Simulation summary

GaAs (111)A (clean, 2x2 reconstruction), reaction Si2H6(g) → SiH3* + SiH3* (dissociative adsorption; SiH3 goes to the Ga atom and SiH3 to the As atom) at two bonded surface atoms (bare Ga and bare As), lateral cell area of 1.66 nm² by HSE06-D3(BJ)//r2SCAN+rVV10 (remark: not checked against measurements) → adsorption energy of the reactant before it reacts (negative values mean binding) -0.58 eV, reaction energy from separated reactants to product -0.57 eV
clean h-La2O3(0001) surface, ordered monolayer of the sulfonic acid C6H6O3S (R-SO3H → RSO3* + H*, R = phenyl, H* on a surface anion) by BEEF-vdW on rev-vdW-DF2 geometries (remark: not checked against measurements; a small difference, which magnifies errors; at one density or more, includes a rearrangement of the surface) → differential reaction energy per molecule from 2.99 to 3.74 molecules/nm² (negative = favorable) -2.3 eV, differential reaction energy per molecule from 3.74 to 4.99 molecules/nm² (negative = favorable) 0.9 eV
a-InZnO (In:Zn = 2:1), In atom (bonded to 6 O; 3.79 Å from the defect) at an O vacancy holding one H (charge -1; as H on metal; the missing O was bonded to 3 In; nearest metals In at 1.8 Å, In at 2.1 Å, In at 2.7 Å, In at 3.5 Å and In at 3.6 Å) by HSE06 on r2SCAN geometries (remark: such values missed their lab check, which had only other elements; a learned potential made the glass; it may ionize in a larger cell; metals trap two of the electrons, and in HSE06 such forms are almost never as stable as charge +1) → indium-115 quadrupolar coupling C_Q -133 MHz
gaseous GaMe3(CO), name: carbonyltrimethylgallium by binary-encounter-Bethe (BEB) theory on G0W0 levels//ωB97X-D3(BJ) (remark: this method missed its lab check) → maximum total electron-impact ionization cross section 16.1 Å²
ruthenium [P63/mmc, no. 194], substitutional-interstitial Al-N pair (Al on the Ru site), 96-site supercell, pair separation 4.53 Å, 1 common host neighbor, N coordinated by 6 Ru by RPBE on rescaled r2SCAN geometries (remark: not checked against measurements; the interaction reaches far, so further shells and periodic images may matter; may not be converged with the k-mesh) → Eb (positive if bound) 0.060 eV
amorphous BN with sp² bonding, reaction B-N + HBr → B-Br + H-N of one molecule with one B-N bond, reacting B–N bond of 1.45 Å, one selected for a low-lying TS, attacked B 3-fold coordinated by N, leaving N with 3 B neighbours at 112° and 115° to the bond, molecule not yet present by r2SCAN+rVV10 (remark: the glass is a bond-switching model) → net Bader charge of the boron atom under attack 2.26 e, partial charge (Bader) on the leaving N -2.27 e
initial complex formed between NbCl4F and HF in the gas phase before protolytic cleavage to NbCl3F2 and HCl, singlet spin state by ωB97X-D3(BJ) → Nb–Cl distance (bond broken in the reaction) 2.35 Å, Nb-Cl Mayer bond order (bond broken by the reaction) 0.99, H–F distance (bond broken in the reaction) 0.94 Å, H-F Mayer bond order (bond broken by the reaction) 0.90, Nb–F distance (bond formed in the reaction) 2.46 Å, Mayer bond index of the Nb-F bond that the reaction creates 0.22
a shorted capacitor of polar (Pca21) Hf0.5Zr0.5O2 (001) between Pd(110) electrodes, 8 cation planes thick, ordered alloy, fcc Pd strained to fit the film, abrupt single-domain model, polarization counted from cubic fluorite, polarized from bottom to top, with one O moved from the film's outermost layer into the electrode at the bottom interface, one per 79 Å², neutral cell, planes counted from the interface that the polarization points away from by r2SCAN+rVV10 (remark: not checked against measurements; an electrode reconstructed; the defect may be spread over several sites) → cation–anion polar displacement along the film normal in cation plane 2 0.37 Å, cation–anion polar displacement along the film normal in cation plane 3 0.34 Å, cation–anion polar displacement along the film normal in cation plane 4 0.34 Å, cation–anion polar displacement along the film normal in cation plane 5 0.35 Å, cation–anion polar displacement along the film normal in cation plane 6 0.35 Å, cation–anion polar displacement along the film normal in cation plane 7 0.38 Å
4H-silicon carbide, Ir on the C site, 4H crystal with 1E20 cm-3 defects of charge -1, Ir sitting off the k-type C lattice site, carrier-phonon scattering omitted, orientation-averaged by r2SCAN + T-matrix and Boltzmann transport (remark: this method missed its lab check on dopants that give free carriers; the defect's scattering is probably a little low) → phonon thermal conductivity degradation (T = 300 K) 74 %, added lattice thermal resistivity Δ(1/κL) at room temperature 6.6 m K/kW
a-InGaO (In:Ga = 2:1), O atom (neighbours Ga at 1.92 Å (which has 6 O), Ga at 1.97 Å (5 O), In at 2.06 Å (5 O); 2.52 Å from the defect) at an O vacancy (charge 0; the missing O was bonded to 2 In and 1 Ga; nearest metals Ga at 1.5 Å, In at 1.9 Å, In at 2.4 Å, In at 3.2 Å and Ga at 3.3 Å) by r²SCAN (remark: not checked against measurements; a learned potential made the glass; with the core hole its sign may differ) → initial-state O 1s core-level shift (CLS) from the mean O binding energy in the defect-free film -0.31 eV, initial-state ΔBE(O 1s) vs. the same atom without the defect 0.44 eV
fluorinated (-111) surface of monoclinic HfO2 with 18.3 F atoms per nm², reaction Hf* + 4 F* + C2H6(g) → Hf vacancy + HfF3(C2H5)(g) + HF(g) at a top Hf atom (originally bonded to 6 F; already out on the surface, 6.3 Å from its lattice site), surface: rebuilt, cell area: 1.31 nm² by HSE06-D3(BJ)//r2SCAN+rVV10 (remark: r2SCAN+rVV10 missed its lab check on which materials etch; the surface has many rebuilt forms, and lower ones may exist; the surface is metastable, as it has a lower form) → overall ΔE per removed atom 4.70 eV
InAs (space group F-43m) doped with 2.8×10²⁰ cm⁻³ Hg occupying 1.56% of the In sublattice, non-SOC calculation, ordered array of charge-neutral dopants, undoped r2SCAN+rVV10 cell parameters by TASK on r2SCAN geometries (remark: the same calculation in HSE06 missed its lab check) → optical band gap widening of the undoped host with the same number of holes in the rigid-band model 0.245 eV, optical effective mass of the undoped host at the same hole concentration in the rigid-band approximation 0.451 m_0, bare plasma frequency ωp of the pristine host under rigid-band p-type doping to the same carrier density 0.922 eV
a shorted capacitor of polar (Pca21) Hf0.5Zr0.5O2 (001) between W(110) electrodes, 8 cation planes thick, ordered alloy, bcc W strained to fit the film, abrupt single-domain model, polarization counted from cubic fluorite, with Ti in place of the metal of the electrode's first plane at its top interface, polarized toward the top interface by PBEsol on r2SCAN+rVV10 geometries (remark: not checked against measurements; a band edge is near the Fermi level in r2SCAN+rVV10, so carriers may spill into the film) → out-of-plane electric field Ez inside the film (negative if antiparallel to P) -5.1 MV/cm
amorphous In-Ga-Zn oxide (In:Ga:Zn = 1:3:6), O atom (bonded to 1 Ga and 2 Zn; 2.82 Å from the defect) at an O vacancy (charge +2; the missing O was bonded to 2 Ga and 1 Zn; nearest metals Ga at 2.0 Å, Zn at 2.5 Å, Zn at 3.1 Å, Ga at 3.2 Å and Zn at 3.4 Å) by HSE06 on r2SCAN geometries (remark: such values missed their lab check; a learned potential made the glass; includes a lasting rearrangement of the glass) → C_Q (e²qQ/h) of ¹⁷O 5.49 MHz
a-GaZnO (Ga:Zn = 2:1), Zn atom (bonded to 4 O; 3.26 Å from the defect) at an O vacancy holding two H (charge 0; as two H on metals; the missing O was bonded to 3 Ga; nearest metals Ga at 1.8 Å, Ga at 2.1 Å, Ga at 2.2 Å, Zn at 3.4 Å and Ga at 3.5 Å) by r²SCAN (remark: not checked against measurements; a learned potential made the glass; with the core hole its sign may differ) → initial-state Zn 1s core-level shift (CLS) from the mean Zn binding energy in the defect-free film -0.21 eV, initial-state ΔBE(Zn 1s) vs. the same atom without the defect 0.03 eV
amorphous InGaZnO4 with 6.9 OH groups/nm², B atom (in BClHO; bonded to O and Cl, and to O of the surface) of the adsorbed product of the step O-BCl2* + H2O → O-BCl(OH)* + HCl (earlier: BCl3 binds at O-H and loses Cl as HCl), coverage = 0.86/nm2 by HSE06 ΔSCF on r2SCAN+rVV10 geometries (remark: its lab check passed, but had no case like this; one small patch, and a learned potential made the glass; the surface is metastable, as it has a lower form; the product may have lower forms) → B 1s binding energy (referenced to the vacuum level of the adsorbate-free surface, calibrated to one measured line) 196.78 eV
Fe_5 cluster on monolayer WS2, most stable flat-lying geometry by r2SCAN+rVV10 (remark: the flat form isn't level) → minimum Fe–Fe distance within the cluster 2.33 Å, minimum distance to surface S atoms 2.22 Å, cluster net charge from Bader analysis 1.51 e, Σm_Hirshfeld over the cluster atoms (spin only) 15.9 Bohr magnetons, metal–support adhesion energy of the whole cluster, with the free cluster held in its adsorbed shape (positive if bound) 3.51 eV
H2SO5-mediated Si–Si oxidation in water at the SiF2-Si edge unit of a Si(100) cluster model (ten-atom Si cage, dangling bonds saturated with hydrogen), multi-step oxidation pathway, 3 extra explicit waters, 1 mol L⁻¹ pre-associated etchant by ωB97M-V/SMD//B3LYP-D4 (remark: this method missed its lab check) → gas-phase electronic contribution to ΔG‡ at 25 °C 160.1 kJ/mol, contribution of implicit solvation to the free energy of activation at 25 °C -140.9 kJ/mol, zero-point vibrational energy (ZPVE) contribution to the Gibbs energy of activation at 25 °C 3.5 kJ/mol, thermal enthalpy part of the Gibbs energy barrier at 25 °C -0.5 kJ/mol, ΔG‡ − ΔH‡ at 25 °C (entropic term, −TΔS‡) 59.9 kJ/mol
tungsten disilicide [I4/mmm, no. 139], Pd interstitial defect by r²SCAN (remark: not checked against measurements; may not be converged with the cell's size) → solution energy of Pd relative to bulk Pd 4.45 eV
a-GaZnO (Ga:Zn = 1:1), O atom (bonded to 2 Ga and 1 Zn; 2.44 Å from the defect) at an O vacancy (charge +2; the missing O was bonded to 1 Ga and 3 Zn; nearest metals Ga at 2.1 Å, Zn at 2.2 Å, Zn at 2.3 Å, Zn at 2.4 Å and Zn at 3.7 Å) by LAK on r2SCAN geometries (remark: such values missed their lab check; a learned potential made the glass) → C_Q (e²qQ/h) of ¹⁷O 4.36 MHz
Re grain boundary diffusion along the Σ9 (221)[1-10] symmetric tilt boundary in fcc Ir by RPBE (remark: the same calculation in r2SCAN missed its lab check; not relaxed in its magnetic state) → activation energy in the easiest direction minus the bulk value -1.54 eV, ΔQ + E_seg for the direction of lowest activation energy, with ΔQ = Qgb − Q_bulk -1.67 eV
hawleyite (cadmium sulphide), Pt interstitial defect by DD-RSH-CAM (remark: a lower state may be missing; a further charge may be stable; this method missed its lab check) → maximum stable charge state 2 e, lower end of the stable charge-state range 0.00 e
amorphous In-Ga oxide (In:Ga = 3:1), O atom (bonded to 4 In; 2.98 Å from the defect) at interstitial H (charge +1; as a hydroxyl; nearest metals Ga at 2.5 Å, In at 2.6 Å, In at 2.9 Å, In at 3.0 Å and In at 3.1 Å) by r²SCAN (remark: not checked against measurements; a learned potential made the glass; without the cell's charged background, about 0.2 eV higher per unit of positive charge; with the core hole its sign may differ) → initial-state O 1s core-level shift (CLS) from the mean O binding energy in the defect-free film 0.44 eV, initial-state ΔBE(O 1s) vs. the same atom without the defect 0.08 eV
the gas-phase protolysis Ir(hfac)(CO)2 + N2H4 → Ir(NH2NH)(CO)2 + Hhfac, Hhfac: hexafluoroacetylacetone (enol), hfac: hexafluoroacetylacetonate by ωB97X-D3(BJ) → d(Ir-O) for the reacting bond of reactant 1 2.05 Å, Ir–O Mayer bond order in the first reactant (reacting bond) 0.88, q_Hirshfeld(Ir) in the first reactant 0.10 e, H–N interatomic distance for the bond undergoing reaction in the second reactant 1.02 Å, Mayer bond order of the reacting H-N bond in the second reactant 0.99
TiAl [P4/mmm], L10 structure, in shear on (111) along [1-10], other stresses relaxed by GGA-PBEsol → τ_true at shear strain γ = 21% 7.60 GPa, τ_true at shear strain γ = 22.8% 7.45 GPa, τ_true at shear strain γ = 24.5% 6.96 GPa
α-aluminum oxide, Nb on the Al site, total magnetic moment 0 μB for q = +2 and 1 μB for q = +1 by DD-r2SCAN (remark: such values missed their lab check) → energy released on relaxing charge state +2 from the equilibrium geometry of charge state +1 to its own 1.29 eV, Huang–Rhys factor in charge state +2, starting from the geometry of charge state +1 15, effective phonon energy at charge +2, +2/+1 configuration coordinate 76 meV, energy released on relaxing charge state +1 from the equilibrium geometry of charge state +2 to its own 1.32 eV, Huang–Rhys factor in charge state +1, starting from the geometry of charge state +2 16, effective phonon energy at charge +1, +2/+1 configuration coordinate 75 meV
Si2CN4 [Aea2], Pd on Si's site, with the pure elements as reservoirs by HSE06 (remark: a hybrid suits this metal reservoir poorly; not checked against measurements) → formation energy (EF = Eg/2) 7.04 eV, lowest-formation-energy charge state at midgap -1 e, defect formation energy of the +1 charge state for EF at the valence band edge 8.03 eV, defect formation energy of the 0 charge state for EF at the valence band edge 8.39 eV, defect formation energy of the -1 charge state for EF at the valence band edge 9.93 eV, defect formation energy of the -2 charge state for EF at the valence band edge 12.96 eV
slab of Si0.5Ge0.5(100) with OH and H bonded to the Si and Ge atoms of each dimer, respectively, on alternating sides of the row, etch step (*Ge)2(*GeH)Si(OH) + HCl(g) → (*Ge)(*GeH)SiCl(OH) + *GeH (HCl breaking the Si-Ge back bond), fourfold-coordinated Si, initially 1.66 Å from O and 2.38/2.39/2.46 Å from its Ge neighbors, 2.39 Å bond dissociates, 1.22 nm² simulation cell by r2SCAN+rVV10 (remark: one random arrangement of the alloy) → zero-point vibrational energy (ZPVE) correction to the pre-reaction adsorption energy 0.06 eV, zero-point term in the energy of reaction, referenced to the separated reactants 0.08 eV
interstitial H near the Si(001)/Al2O3 interface, 0.5 Å into the amorphous Al2O3 from interface 1, the upper (001) face of Si against Al2O3, bonded to 1 O at charge +1, bonded to 1 Al at charge -1 by HISS (remark: one site in one model; shallow levels aren't counted; its depth differs with its charge) → energetically favored charge state with EF at the VBM of silicon 1 e, equilibrium charge state at EF = EC in Si -1 e
cleavage of RuO4* into RuO3* and O* on CsCl-structured RuSi(110) with Ru/Si termination and 12.3 preadsorbed O per nm², lateral cell area: 0.97 nm² by rev-vdW-DF2 (remark: this method missed its lab check on clean surfaces' barriers; the layer has a lower arrangement that the search missed; the barrier may be too high, as the path starts above the reactants' lowest state; the surface itself rearranges; the layer rearranges into a higher form than its reference, and a lower one may exist; the search may have missed a lower arrangement of the layer; may include a further rebuilding of the surface; any barrier to entering the layer is left out; an earlier saddle may be higher) → apparent activation barrier, referenced to the gas-phase reactant -3.54 eV
amorphous In-Ga-Zn-O (In:Ga:Zn = 2:3:1), O atom (bonded to 3 In and 1 Zn; 2.78 Å from the defect) at an O vacancy (charge +2; the missing O was bonded to 2 In, 1 Ga and 1 Zn; nearest metals In at 2.3 Å, In at 2.6 Å, Zn at 2.7 Å, Ga at 2.7 Å and In at 3.4 Å) by r²SCAN (remark: such values missed their lab check; a learned potential made the glass) → C_Q (e²qQ/h) of ¹⁷O -4.57 MHz, ηQ 0.61
a-InZnO (In:Zn = 1:3), In atom (neighbours O at 2.11, 2.12, 2.13, 2.17 and 2.23 Å; nearest metal In at 3.15 Å; 3.25 Å from the defect) at interstitial H (charge +1; as a hydroxyl; nearest metals Zn at 2.3 Å, Zn at 2.4 Å, In at 2.7 Å, Zn at 2.9 Å and Zn at 3.2 Å) by LAK ΔSCF on r2SCAN geometries (remark: not checked against measurements; a learned potential made the glass; includes a lasting rearrangement of the glass; without the cell's charged background, about 0.2 eV higher per unit of positive charge) → ΔBE(In 3d) relative to the In mean in the defect-free film 0.03 eV